First-principles data

| compound | symmetry | method | remark | bulk elastic modulus [GPa] |
|---|---|---|---|---|
| SrMgPd2Zn | I-4m2 | PBEsol | - | 71 |
| AgAuAlAsS4 | P1 | r2SCAN | - | 36 |
| SrMgCu2Zn2 | P-3m1 | PET-OMAD-S (machine-learned potential) | - | 54 |
| TaW3N4 | Cmm2 | SevenNet-l3i5 (machine-learned potential) | - | 390 |
| V4PdSi5 | P4/mmm | PET-MAD-S 1.6 (machine-learned potential) | doubtful: the cell is unstable against strain in DFT | 162 |
| InGaS2 | Pmn21 | PET-OMAD-S (machine-learned potential) | - | 31 |
| La2AgSi3 | P-6m2 | PBEsol | - | 86 |
| Ba2TlNbO6 | I4/m | HSE06 | - | 143 |
| HfTi2Ag3 | P4/mmm | PET-OMat-S (machine-learned potential) | - | 104 |
| Sc2Cl2IBr3 | P1 | rVV10 | - | 15 |
| In2VAsO8 | Amm2 | PET-OMAD-S (machine-learned potential) | - | 78 |
| AlNO4 | P21 | PBEsol | - | 49 |
| SrAu2 | Fd-3m | SevenNet-l3i5 (machine-learned potential) | - | 65 |
| CdZn3S2Se2 | Amm2 | PET-OMAD-S (machine-learned potential) | - | 64 |
| W2Mo3C5 | P-6m2 | PBEsol | - | 387 |
| Pt5AlGe | P4/mmm | HSE06 | - | 225 |
| Sr3Ga3Ge2SbO14 | P321 | SevenNet-l3i5 (machine-learned potential) | - | 93 |
| Ga4Al2N4SbP | Cm | PBEsol | - | 118 |
| Zr4GaSiC2 | P-6m2 | PET-OMAD-S (machine-learned potential) | - | 133 |
| K2Mg2PBi | P4mm | PET-MAD-S 1.6 (machine-learned potential) | - | 26 |
| HfGe3Zr4N2 | Fmmm | PBEsol | - | 118 |
| Y5Ga | P4/mmm | PBEsol | - | 46 |
| Mo3SSe5 | P3m1 | r2SCAN+rVV10 | - | 46 |
| AsAt3 | R-3 | LDA | - | 17 |